First-principles data

According to r2SCAN on HSE06 geometries, tungsten at the zirconium position in monoclinic zirconium(IV) oxide (defect charge +1, electron spin 1/2, point symmetry ~C1) has a combined contribution of all oxygen atoms to the net spin magnetisation of 0.21 electrons, a combined contribution of all tungsten atoms to the net spin magnetisation of 0.74 electrons and a combined contribution of all zirconium atoms to the net spin magnetisation of 0.05 electrons.
According to DD-PBE0 on HSE06 geometries, rhenium at the titanium position in tetragonal strontium titanium trioxide [I4/mcm] (defect charge +2, electron spin 1/2, point symmetry ~C1) (remark: some of the distortion may be the host's own) has a combined contribution of all oxygen atoms to the net spin magnetisation of 0.30 electrons, a combined contribution of all rhenium atoms to the net spin magnetisation of 0.63 electrons, a combined contribution of all strontium atoms to the net spin magnetisation of 0.01 electrons and a combined contribution of all titanium atoms to the net spin magnetisation of 0.07 electrons.